Calculations on CCrTa in #156 with PBEsol yield a heat of formation of -0.33 eV per atom.